| formula | symmetry | method | Mo quadrupolar coupling constant C_Q (absolute value) [MHz] | max. NQR freq. (Mo) [MHz] |
|---|---|---|---|---|
| trigonal TlW2MoO8 | P-3m1 | r2SCAN+U | 0.384 | 0.113 |